Calculated properties

With r2SCAN+rVV10, we obtain for Ge<sub>5</sub>Te<sub>6</sub> in R-3m a G of 10 GPa and a Young's modulus E of 29 GPa.
With DFT-r2SCAN, we obtain for FeHfSb in F-43m a compression modulus of 127 GPa.